Relaxed structures from a DFT study of a free-standing (011) film of 8 cation layers cut from polar orthorhombic (Pca21) Hf0.5Zr0.5O2; polar axis c, Hf and Zr in alternate planes, at -3% biaxial strain, bare

They can include metastable forms, forms that only their symmetry keeps from distorting, and reference structures, such as a clean host or a free molecule. Many lattices were held, and may come from another functional. Learned potentials proposed many of the starting structures, and made any amorphous part.

A film (8 Hf, 32 O and 8 Zr atoms), relaxed in r2SCAN+rVV10:
48
Lattice="5.0906 0 0 0.0176 6.9276 0 0 0 28.8" pbc="T T F"
O 2.76 3.322 6.979
O 2.313 6.776 7.498
Hf 2.853 1.67 8.141
Zr 2.481 4.883 8.164
O 4.784 1.772 8.634
O 4.209 4.976 9.086
O 2.029 3.042 9.357
O 1.38 5.37 9.971
Zr 4.947 0.009 10.052
O 2.974 0.676 10.134
Hf 0.19 3.437 10.111
O 0.474 1.554 11.062
O 3.781 3.428 11.505
Zr 2.366 1.838 11.904
O 1.219 3.699 11.914
Hf 2.618 5.212 11.855
O 4.467 6.133 11.857
O 1.846 6.839 12.567
O 3.725 1.619 13.433
Zr 4.873 3.49 13.609
O 3.087 4.583 13.728
Hf 0.119 0.151 13.778
O 1.218 1.965 13.768
O 0.618 5.138 14.278
O 3.839 6.828 15.296
Hf 2.667 1.742 15.496
O 1.232 0.223 15.574
O 4.366 2.928 15.559
Zr 2.338 5.31 15.634
O 1.752 3.387 16.1
O 3.677 5.095 17.188
Zr 4.841 0.061 17.296
O 3.122 1.2 17.405
Hf 0.08 3.567 17.427
O 1.147 5.389 17.425
O 0.66 1.677 17.976
O 3.791 3.316 18.943
Hf 2.641 5.168 19.15
O 1.14 3.727 19.309
O 4.314 6.425 19.255
Zr 2.326 1.897 19.54
O 1.723 6.853 19.769
Zr 4.829 3.582 20.931
Hf 0.069 0.125 20.959
O 3.715 1.61 21.007
O 3.039 4.486 20.958
O 1.062 1.932 21.207
O 0.31 5.301 21.821

A film (8 Hf, 32 O and 8 Zr atoms), relaxed in r2SCAN+rVV10:
48
Lattice="5.0906 0 0 0.0176 6.9276 0 0 0 28.7" pbc="T T F"
O 4.998 5.121 6.988
O 0.25 1.586 7.483
Zr 4.785 3.433 8.073
Hf 0.091 6.667 8.216
O 2.814 3.513 8.558
O 3.395 6.76 8.988
O 0.443 4.807 9.41
O 1.161 0.206 9.961
Hf 2.704 1.695 10.029
Zr 2.366 5.146 10.033
O 4.605 2.469 10.086
O 2.027 3.257 10.992
O 3.808 5.196 11.538
O 3.187 0.933 11.822
Hf 0.125 3.578 11.767
O 1.3 5.357 11.865
Zr 5.092 6.898 12.101
O 0.638 1.735 12.479
O 3.847 3.366 13.351
Hf 2.679 5.165 13.527
Zr 2.359 1.891 13.703
O 1.245 3.705 13.73
O 4.335 6.329 13.862
O 1.666 6.852 14.013
O 3.714 1.616 15.277
Zr 4.889 3.491 15.443
O 1.232 1.922 15.54
O 3.127 4.613 15.495
Hf 0.139 0.14 15.648
O 0.681 5.145 16.056
Hf 2.706 1.77 17.239
O 3.894 6.825 17.155
O 1.342 0.186 17.388
O 4.378 2.974 17.381
Zr 2.397 5.25 17.381
O 1.744 3.373 17.91
O 3.725 5.031 18.965
O 3.218 1.288 19.186
Zr 4.902 6.903 19.184
O 1.27 5.391 19.289
Hf 0.12 3.589 19.467
O 0.733 1.667 19.73
Hf 2.685 5.234 20.853
Zr 2.385 1.81 20.953
O 3.827 3.373 20.972
O 4.406 6.334 20.961
O 1.372 3.637 21.162
O 2.013 0.026 21.712
